Hg17Te2 in Pm, #6, face: (0 0 1) by a learned potential, on slabs that it relaxed and DFT didn't -> mean surface energy of the equilibrium shape, from slabs that a learned potential relaxed and DFT didn't 0.41 J/m², share of the equilibrium shape on its main form of face, from slabs that a learned potential relaxed and DFT didn't 28 %, flatness of the equilibrium shape, from slabs that a learned potential relaxed and DFT didn't 1.23, elongation of the equilibrium shape, from slabs that a learned potential relaxed and DFT didn't 1, sphericity of the equilibrium shape, from slabs that a learned potential relaxed and DFT didn't 0.92, share of the equilibrium shape on {001}, from slabs that a learned potential relaxed and DFT didn't 28 %
Mg8Cd7Zn16PoTe32 in P-42m by HSEsol -> formation energy -0.60 eV/atom
Pt5Si4(101) slab in I4/m, #87 by DFT (r2SCAN) -> work function 5.01 eV
P2Te3(010) slab in P21/c, #14 by r²SCAN+rVV10 -> ionization energy 4.90 eV